First-principles data

crystal & system & functional & remark & log10 of the reactive sticking coefficient at 300 °C, neglecting site blocking by the layer \\
\hline
reaction Mo((CH3)3CN)2(N(CH3)2)2* → Mo((CH3)3CN)2(CH3NCH2)(N(CH3)2)* + H* on Mo(110) precovered with 9.1 NH per nm² & slab area 1.75 × 10⁻¹⁴ cm² per cell & harmonic transition-state theory on RPBE//rev-vdW-DF2 & the layer rearranges into a higher form than its reference, and a lower one may exist; may be too fast, as any rise to the separated fragments isn't counted & -56.9 \\
RuO$_4$* → RuO$_3$* + O* on Ru(0001) precovered with 11.8 H/nm² & slab area 1.02 × 10⁻¹⁴ cm² per cell & harmonic transition-state theory on RPBE//rev-vdW-DF2 & may be too fast, as any rise to the separated fragments isn't counted & 0.0 \\
C$_2$H$_4$* → CH$_2$CH* + H* on Rh(111) precovered with 4.0 C/nm² & slab area 1.01 × 10⁻¹⁴ cm² per cell & harmonic transition-state theory on rev-vdW-DF2 & this method missed its lab check on clean surfaces' barriers; any barrier to entering the layer is left out & 0.0 \\